Calculated properties

At the r²SCAN level, rhombohedral Ni4LaGe2 in R-3m shows a small-sphere absorption in water over the 400–700 nm range of 21 μm²/μm³ and a small-sphere absorption in water over the 700–1350 nm range of 5.8 μm²/μm³.